DFT results

1. zinc-blende InP in F4̄3m, P-site Sb: r2SCAN+rVV10 net atomic charge of Sb from Bader analysis, defect charge state 0 -0.58 e
2. alpha-As₂Te₃, Te-site Sb, on the 4i site with 3 As neighbours at a mean 2.82 Å: r2SCAN+rVV10 net atomic charge of Sb from Bader analysis, defect charge state +1 0.35 e, net atomic charge of Sb from Bader analysis, defect charge state -1 0.21 e
3. As2Se3 in C2/m, Sb on As's site, on the 4i site with 3 Se neighbours at a mean 2.47 Å: r2SCAN+rVV10 net atomic charge of Sb from Bader analysis, defect charge state 0 0.95 e
4. 2H-MoTe₂, Te-site Sb: r2SCAN+rVV10 net atomic charge of Sb from Bader analysis, defect charge state -1 -0.19 e
5. ordered Hf₀.₅Zr₀.₅O₂ in P1̄, Hf-site Sb, an ordered alloy: r2SCAN net atomic charge of Sb from Bader analysis, defect charge state +1 3.06 e, net atomic charge of Sb from Bader analysis, defect charge state -1 2.08 e
6. diamond cubic Si in Fd-3m, Sb on Si's site: r2SCAN (remark: may be far off, from a poor partition) net atomic charge of Sb from Bader analysis, defect charge state +1 -0.41 e
7. FeSi-type RuSi in P2₁3, Si-site Sb: r2SCAN net atomic charge of Sb from Bader analysis, defect charge state +1 0.54 e, net atomic charge of Sb from Bader analysis, defect charge state 0 0.52 e
8. 2H-MoSe2 in P63/mmc, Sb on Se's site: r2SCAN+rVV10 net atomic charge of Sb from Bader analysis, defect charge state -1 -0.01 e
9. ceria (CeO₂) in Fm3̄m, Ce-site Sb: r2SCAN net atomic charge of Sb from Bader analysis, defect charge state +1 2.99 e
10. alpha-Si₃N₄ in P31c, Si-site Sb, on the 6c site with 4 N neighbours at a mean 1.74 Å: r2SCAN (remark: this charge state isn't settled) net atomic charge of Sb from Bader analysis, defect charge state -5 0.35 e
11. tetragonal perovskite PbTiO₃, Pb-site Sb: r2SCAN net atomic charge of Sb from Bader analysis, defect charge state +3 2.97 e, net atomic charge of Sb from Bader analysis, defect charge state +1 2.00 e
12. ferroelectric LiNbO₃ in R3c, Nb-site Sb: r2SCAN (remark: this charge state isn't settled) net atomic charge of Sb from Bader analysis, defect charge state +4 3.01 e, net atomic charge of Sb from Bader analysis, defect charge state +3 3.04 e, net atomic charge of Sb from Bader analysis, defect charge state 0 3.12 e, net atomic charge of Sb from Bader analysis, defect charge state -2 2.22 e